{"compound": "SnGe8Si3", "space_group": "Pmm2", "method": "GFN1-xTB (tight binding)", "bulk modulus [GPa]": 72}
{"compound": "ThHfF8", "space_group": "I-4m2", "method": "CAM-B3LYP+SOC", "bulk modulus [GPa]": 63}
{"compound": "NaBC", "space_group": "P-6m2", "method": "PBEsol+D3(BJ)", "bulk modulus [GPa]": 147}
{"compound": "AlTa4Ge", "space_group": "I422", "method": "PET-OMAD-S (machine-learned potential)", "bulk modulus [GPa]": 184}
{"compound": "HgMg3Se2Te2", "space_group": "P3m1", "method": "PET-OMat-S (machine-learned potential)", "bulk modulus [GPa]": 38}
{"compound": "SnNi2Sc2", "space_group": "Immm", "method": "DFT (PBEsol)", "bulk modulus [GPa]": 116}
{"compound": "Cs2CaH2F2", "space_group": "I4/mmm", "method": "DFT (PBEsol)", "bulk modulus [GPa]": 25}
{"compound": "Al2AuTi", "space_group": "P4/mmm", "method": "hybrid DFT (HSE06)", "bulk modulus [GPa]": 136}
{"compound": "VPd2Zn", "space_group": "Fmmm", "method": "DFT (r2SCAN)", "bulk modulus [GPa]": 156}
{"compound": "CuIr2Mg6", "space_group": "P-3m1", "method": "DFT (PBEsol)", "bulk modulus [GPa]": 87}
{"compound": "Zn2SnSiSb4", "space_group": "I-4", "method": "PET-MAD-S 1.6 (machine-learned potential)", "bulk modulus [GPa]": 49}
{"compound": "AlInCaCl6", "space_group": "P312", "method": "DFT (LDA)", "bulk modulus [GPa]": 23}